DFT results

NbSn2S3Se3 (P3m1), substitutional Te on the Se site (site 1 of 3), 1 in 12 by vdW-DF2 => average DOS within approximately ±0.4 eV of the Fermi level 0.356 states/eV per atom
D019 WIr3 (P63/mmc), substitutional Pt on the Ir site, 1 in 18 by BEEF-vdW => average DOS within approximately ±0.4 eV of the Fermi level 0.618 states/eV per atom
ThCr2Si2-type SrCo2Si2 (I4/mmm), neutral Si antisite on the Co site, 25-atom cell by HSE06 => average DOS within approximately ±0.4 eV of the Fermi level 0.308 states/eV per atom
K3HfTa2O9 (P-3m1), substitutional W on the Ta site, 1 in 6 by HSE06 => average DOS within approximately ±0.4 eV of the Fermi level 0.319 states/eV per atom
La8AsTe4S3 (R-3m), neutral Te-on-S antisite, 32-atom cell by HSE06 => average DOS within approximately ±0.4 eV of the Fermi level 0.364 states/eV per atom
W4Te7S (Pm) by MS-PBEl => average DOS within approximately ±0.4 eV of the Fermi level 0.255 states/eV per atom
SnSi4C3Ge2 (P3m1), neutral C antisite on the Ge site (site 1 of 2), 30-atom cell by r2SCAN => average DOS within approximately ±0.4 eV of the Fermi level 0.101 states/eV per atom
ScPd7Ga2 (I4/mmm), substitutional Li on the Pd site (4-fold site), 7.14% Li by LDA => average DOS within approximately ±0.4 eV of the Fermi level 0.273 states/eV per atom
Pd2Cu5 (C2/m) by SOGGA => average DOS within approximately ±0.4 eV of the Fermi level 0.320 states/eV per atom
Ta3Ru (Fm-3m), neutral Ta antisite on the Ru site, 32-atom cell by r2SCAN => average DOS within approximately ±0.4 eV of the Fermi level 0.637 states/eV per atom
YAlGe (I4/mmm), substitutional Hf on the Y site, 1 in 10 by HSE06 => average DOS within approximately ±0.4 eV of the Fermi level 0.347 states/eV per atom
Pt4GeSi (P4/mmm), substitutional Sn on the Ge site, 1 in 4 by MS0 => average DOS within approximately ±0.4 eV of the Fermi level 0.274 states/eV per atom
V6SnGe (Pm-3), neutral Sn-site vacancy, 32-atom cell by HISS => average DOS within approximately ±0.4 eV of the Fermi level 0.737 states/eV per atom
NbCoAs (Pnma) by r2SCAN => average DOS within approximately ±0.4 eV of the Fermi level 0.726 states/eV per atom
V6Al2C (Immm) by BLYP => average DOS within approximately ±0.4 eV of the Fermi level 0.796 states/eV per atom
trigonal BaSi2 by HISS => average DOS within approximately ±0.4 eV of the Fermi level 0.196 states/eV per atom